r²SCAN predicts that In₂AlPAs₂ (I-4m2) has a mh* (harmonic average over directions) of 0.170 m_0. PBEsol predicts that Mg₂Hg₂TeSe₃ (Pm) (remark: doubtful) has a mh* (harmonic average over directions) of 0.170 m_0.